Computed values

crystal & space group & system & method & remark & result \\
\hline
monoclinic Ca3Zn2Si4 & C2/m & - & HISS & - & calculated VBM–CBM gap 0.00 eV \\
α-Zn3V2O8 & - & arsenic substituting for oxygen (As_O) (4-fold site), 1 in 16 & HSE06 & doubtful: it includes the strain energy of another functional's geometry & ΔE_sub 6.05 eV \\